{"formula": "P atom at the [1-210]-axis symmetric tilt grain boundary on the (10-12) plane of hcp Ru", "case": "substitutional at a Ru site 1.3 Å from the GB plane, one solute per 0.69 nm²", "xc": "r2SCAN meta-GGA", "remark": "this method missed its lab check", "energy of the segregated solute minus that of the solute on a substitutional site in bulk Ru [eV]": -0.33}